First-principles data

DD-PBE0 on HSE06 geometries run on monoclinic ZrO2 (space group P21/c), Fe on Zr's site, charge +2, spin 3, about C1 symmetry, nucleus: Zr with 7 O at 2.04 to 2.28 Å, 3.13 Å from the atom with the most spin (remark: not checked against measurements) finished: quadrupolar coupling constant of ⁹¹Zr = -22.1 MHz
DD-PBE0 on HSE06 geometries run on monoclinic ordered Hf₀.₅Zr₀.₅O₂ (space group Pc), F_{O}–V_{O} center, polar orthorhombic phase, Hf and Zr in alternate (001) planes, charge 0, spin 1/2, on the O site with 2 Hf and 1 Zr at a mean 2.11 Å and the O site with 2 Hf and 2 Zr at a mean 2.19 Å, about C1 symmetry, nucleus: Zr with 6 O at 2.07 to 2.25 Å, with the most spin (remark: not checked against measurements) finished: quadrupolar coupling constant of ⁹¹Zr = -24.5 MHz